Computed values

## single-layer WSe2, one impact of a neutral 25 eV Kr atom, incident along the normal, aimed at a point 0.1 Å from the highest W atom, on a line that passes 1.84 Å from Se at the top and 1.87 Å from Se at the top, slab at 0 K
r²SCAN molecular dynamics results
remark: one trajectory, not a mean
greatest depth of the Kr (below the host's highest atom, negative above it): -0.37 Å
closest approach of the projectile to any Se atom: 2.17 Å
closest approach of the projectile to any W atom: 2.15 Å
greatest recoil energy of any of the slab's Se atoms: 3.06 eV
greatest recoil energy of any of the slab's W atoms: 3.08 eV

## amorphous In-Ga-Zn oxide (In:Ga:Zn = 1:1:4), O atom (bonded to 2 In and 2 Zn; 3.92 Å from the defect) at an O vacancy with one H 3.8 Å away (charge -1; as H on metal; the missing O was bonded to 1 In, 1 Ga and 2 Zn; the metals nearest to the vacant site are Zn at 1.6 Å, In at 1.6 Å, Zn at 2.1 Å, Zn at 2.4 Å and Ga at 2.9 Å)
r2SCAN results
remark: such values missed their lab check; a learned potential made the glass; it may ionize in a larger cell; metals trap two of the electrons, and in HSE06 such forms are almost never as stable as charge +1
quadrupole coupling C_Q of ¹⁷O: -4.13 MHz
field-gradient asymmetry η: 0.79